Simulation summary

- amorphous SiO2 with 2.1 OSiMe3 and 2.1 OH per nm², C atom (in C2H4O; bonded to H, O and C, and to C of the surface) of reacted MeCHO (turned into C3H7O (with CH3 from the slab, on Si)), coverage 0.69 per nm²: HSE06 ΔSCF on r2SCAN+rVV10 geometries (remark: not checked against measurements; one small patch, and a learned potential made the glass; the surface is metastable, as it has a lower form; other products may be lower) core-level C 1s binding-energy shift (relative to C bonded to H, O and C in gaseous MeCHO) -2.80 eV